r2SCAN, quasi-harmonic to first order predicts that TiW3 (#225) has a r²SCAN orientation-averaged coefficient of linear thermal expansion at room temperature of 5.3 ppm/K, a linear thermal expansivity α averaged from 300 K to 1000 K using the r2SCAN meta-GGA of 5.7 ppm/K and a thermodynamic Gruneisen parameter γth at room temperature from the r2SCAN meta-GGA of 1.64.